Within r²SCAN+rVV10 with HSE06 band edges, Rh (001) on top of corundum-type Al2O3 (0001) is found to have a Schottky barrier Φ_n of 5.48 eV.
a NiB (010) contact to SnO2 (110) was studied in r²SCAN+rVV10 with HSE06 band edges (remark: this method failed a lab check: a barrier's change between two metals on one substrate), where its Schottky barrier Φ_n equals -0.268 eV and its Schottky barrier Φ_p equals 3.12 eV.
Within r²SCAN+rVV10 with HSE06 band edges, a Ru (10-11) contact to cubic ZnS (110) (remark: this method failed a lab check: a barrier's change between two metals on one substrate) is found to have a Schottky barrier Φ_n of 0.867 eV and a Schottky barrier Φ_p of 2.54 eV.
La on AlSb(001) was studied in r²SCAN with HSE06 band edges (remark: this method failed a lab check: a barrier's change between two contacts on one III–V crystal; this method failed a lab check: a barrier's change between two nitrides or other such compounds on Si or Ge), where its Schottky barrier Φ_n equals 0.433 eV and its Schottky barrier Φ_p equals 1.14 eV.
Within r²SCAN+rVV10 with HSE06 band edges, a MoSi2 (110) contact to AlSb (111)B, coincidence cell 3 (remark: this method failed a lab check: a barrier's change between two metals on one substrate) is found to have a Schottky barrier Φ_n of 0.785 eV and a Schottky barrier Φ_p of 0.769 eV.
a Mo2N (100) contact to AgCuS (010) was studied in r²SCAN+rVV10 with HSE06 band edges (remark: this method failed a lab check: a barrier's change between two metals on one substrate), where its Schottky barrier Φ_n equals 0.711 eV and its Schottky barrier Φ_p equals 0.418 eV.
Os on GaAs(110) was studied in r²SCAN with HSE06 band edges (remark: this method failed a lab check: a barrier's change between two contacts on one III–V crystal; this method failed a lab check: a barrier's change between two nitrides or other such compounds on Si or Ge), where its Schottky barrier Φ_n equals 0.514 eV and its Schottky barrier Φ_p equals 0.712 eV.
NbSe2/GaSe monolayer was studied in r²SCAN+rVV10 with HSE06 band edges (remark: this method failed a lab check: a barrier's change between two contacts, against spectra), where its Schottky barrier Φ_n equals 2.13 eV and its Schottky barrier Φ_p equals 0.859 eV.
a film of Ca on SiGe (001) was studied in r²SCAN with HSE06 band edges, where its Schottky barrier Φ_n equals 0.238 eV and its Schottky barrier Φ_p equals 0.797 eV.
Within r²SCAN+rVV10 with HSE06 band edges, a WC (11-20) contact to ZnO (11-20) (remark: this method failed a lab check: a barrier's change between two metals on one substrate) is found to have a Schottky barrier Φ_n of 0.746 eV and a Schottky barrier Φ_p of 1.78 eV.
a film of CaSi on CdSe (0001) was studied in r²SCAN with HSE06 band edges (remark: this method failed a lab check: a barrier's change between two contacts on one III–V crystal; this method failed a lab check: a barrier's change between two nitrides or other such compounds on Si or Ge), where its Schottky barrier Φ_n equals -1.42 eV and its Schottky barrier Φ_p equals 2.83 eV.
Within r²SCAN+rVV10 with HSE06 band edges, a Ru7B3 (10-10) contact to PbCl2 (001) (remark: this method failed a lab check: a barrier's change between two metals on one substrate) is found to have a Schottky barrier Φ_n of 1.35 eV and a Schottky barrier Φ_p of 2.90 eV.